{"compound": "Mg₅HgSSe₅", "space_group": "No. 146", "method": "hybrid DFT (HSE06)", "cell volume per atom [Å³/atom]": 26.1}
{"compound": "Tl₄WO₅", "space_group": "No. 79", "method": "HSE06+BSE", "refractive index n at 589 nm with electron-hole interaction": 3.134}
{"compound": "Y₄Pd₂ZnGa", "space_group": "No. 166", "method": "PET-OMat-S (machine-learned potential)", "elastic constant C44 [GPa]": 19.67, "Poisson's ratio (Voigt–Reuss–Hill average)": 0.363, "polycrystalline P-wave velocity [km s⁻¹]": 3.950, "S-wave velocity of the polycrystalline material [km s⁻¹]": 1.831, "elastic Debye temperature θD [K]": 217.8}
{"compound": "half-Heusler DyAuPb", "method": "DFT (PBEsol)", "enthalpy of formation [eV per atom]": -0.67}
{"compound": "CaLaAg2Pb2", "space_group": "P-3m1", "method": "MACE-MPA-0 (machine-learned potential)", "Hill shear modulus [GPa]": 22.93, "Young's modulus E in the Hill approximation [GPa]": 57.43, "elastic constant C11 [GPa]": 89.02, "elastic constant C12 [GPa]": 35.22, "elastic constant C13 [GPa]": 21.44, "elastic constant C33 [GPa]": 42.87}
{"compound": "Ni₂GeO₄ (nickel germanate)", "space_group": "No. 227", "system": "+3% uniaxial strain along [110], other dimensions held", "method": "PBEsol+U", "largest local magnetic moment (spin contribution) [Bohr magnetons]": 1.737, "expt.": "unstrained Ni2GeO4 (cubic, Fd-3m): ordered moment 2.2 μB (for Ni, 4.2 K)"}
{"compound": "ZrTaRu₂", "space_group": "No. 123", "system": "+2.4% uniaxial strain along [100]", "method": "DFT (r2SCAN)", "remark": "doubtful", "strain energy per atom [meV/atom]": 6.666}
{"compound": "Zr₄SnS₁₀", "space_group": "No. 12", "method": "PET-OMAD-S+D3(BJ) (machine-learned potential)", "Hill shear modulus [GPa]": 29.85, "Young's modulus E in the Hill approximation [GPa]": 73.90, "Poisson's ratio (Voigt–Reuss–Hill average)": 0.238}
{"compound": "TiMnAs", "space_group": "No. 189", "method": "PBEsol+SOC", "remark": "doubtful: the run may have ended in a false, metastable or unconverged electronic or spin state", "largest local magnetic moment (spin contribution) [Bohr magnetons]": 0.575, "maximum absolute local orbital moment [Bohr magnetons]": 0.002}
{"compound": "Ta₂WN₃", "space_group": "No. 143", "system": "-3% biaxial strain in the (0001) plane", "method": "DFT (r2SCAN)", "relative change in the (0001) interplanar spacing [%]": 2.131}
{"compound": "HfSiGe₂", "space_group": "No. 38", "method": "DFT (r2SCAN)", "calculated energy band gap [eV]": 0.00}
{"compound": "K₂MnCl₄Br₂", "space_group": "No. 139", "system": "+2.4% uniaxial strain along [001]", "method": "DFT (r2SCAN)", "net spin moment [μB per atom]": 0.33}
{"compound": "YTiMoIr₂", "space_group": "No. 119", "method": "PET-OMAD-S (machine-learned potential)", "Hill shear modulus [GPa]": 50.50, "Young's modulus E in the Hill approximation [GPa]": 138.1, "elastic constant C11 [GPa]": 250.3, "elastic constant C12 [GPa]": 126.8, "elastic constant C13 [GPa]": 142.8, "elastic constant C33 [GPa]": 233.3}
{"compound": "PtAg₃", "space_group": "No. 221", "method": "DFT (PBEsol)", "cell volume per atom [Å³/atom]": 16.1}
{"compound": "MgS", "space_group": "P3m1", "method": "SG4", "electron effective mass [mₑ]": 0.25}
{"compound": "CSe₂ (carbon diselenide)", "space_group": "No. 136", "system": "+2.25% shear strain between [110] and [001]", "method": "r2SCAN+D3(BJ)", "remark": "doubtful", "orientationally averaged effective hole mass (harmonic average) [mₑ]": 1.190}